At the r2SCAN+rVV10 level, Bi4In2CaBa2 (C2/m, #12) shows a plasma frequency of 3.07 eV, a root-mean-square Fermi velocity of 7.96 ×10⁵ m/s, a resistivity–mean free path product (ρλ) of 44.3 ×10⁻¹⁶ Ω m², a minimum plasma frequency of 0.86 eV, a max. plasma freq. of 3.86 eV and a resistivity scaling figure of merit ρλ for the best axis of 30.9 ×10⁻¹⁶ Ω m².
According to DFT-r2SCAN, InPd5La12 (Immm, #71) has a plasma frequency of 2.00 eV, a root-mean-square Fermi velocity of 2.33 ×10⁵ m/s, a resistivity–mean free path product (ρλ) of 30.7 ×10⁻¹⁶ Ω m², a minimum plasma frequency of 1.89 eV, a max. plasma freq. of 2.14 eV and a resistivity scaling figure of merit ρλ for the best axis of 27.2 ×10⁻¹⁶ Ω m².
At the DFT-r2SCAN level, Tm5Pt3 (P63/mcm) shows a plasma frequency of 2.70 eV, a root-mean-square Fermi velocity of 2.75 ×10⁵ m/s, a resistivity–mean free path product (ρλ) of 19.7 ×10⁻¹⁶ Ω m², a minimum plasma frequency of 2.29 eV, a max. plasma freq. of 3.36 eV and a resistivity scaling figure of merit ρλ for the best axis of 13.0 ×10⁻¹⁶ Ω m².
According to r2SCAN+U+rVV10, AuCu2Cl6 (C2/c, #15) has a plasma frequency of 0.59 eV, a root-mean-square Fermi velocity of 0.68 ×10⁵ m/s, a resistivity–mean free path product (ρλ) of 105 ×10⁻¹⁶ Ω m², a minimum plasma frequency of 0.52 eV, a max. plasma freq. of 0.67 eV and a resistivity scaling figure of merit ρλ for the best axis of 86.8 ×10⁻¹⁶ Ω m².
According to DFT-r2SCAN, Cd2LiK3F9 (P-3m1, #164) has a plasma frequency of 0.94 eV, a root-mean-square Fermi velocity of 1.74 ×10⁵ m/s, a resistivity–mean free path product (ρλ) of 101 ×10⁻¹⁶ Ω m², a minimum plasma frequency of 0.61 eV, a max. plasma freq. of 1.07 eV and a resistivity scaling figure of merit ρλ for the best axis of 79.1 ×10⁻¹⁶ Ω m².
At the DFT-r2SCAN level, YCo4B (P6/mmm) shows a plasma frequency of 3.29 eV, a root-mean-square Fermi velocity of 3.01 ×10⁵ m/s, a resistivity–mean free path product (ρλ) of 16.2 ×10⁻¹⁶ Ω m², a minimum plasma frequency of 2.86 eV, a max. plasma freq. of 4.03 eV and a resistivity scaling figure of merit ρλ for the best axis of 14.4 ×10⁻¹⁶ Ω m².
According to r2SCAN+rVV10, CrTi2S6 (C2/m) has a plasma frequency of 2.19 eV, a root-mean-square Fermi velocity of 3.60 ×10⁵ m/s, a resistivity–mean free path product (ρλ) of 40.4 ×10⁻¹⁶ Ω m², a minimum plasma frequency of 1.35 eV, a max. plasma freq. of 2.96 eV and a resistivity scaling figure of merit ρλ for the best axis of 22.8 ×10⁻¹⁶ Ω m².
At the DFT-r2SCAN level, In4PdCa (Cmcm, #63) shows a plasma frequency of 5.24 eV, a root-mean-square Fermi velocity of 8.93 ×10⁵ m/s, a resistivity–mean free path product (ρλ) of 16.7 ×10⁻¹⁶ Ω m², a minimum plasma frequency of 4.45 eV, a max. plasma freq. of 6.02 eV and a resistivity scaling figure of merit ρλ for the best axis of 13.2 ×10⁻¹⁶ Ω m².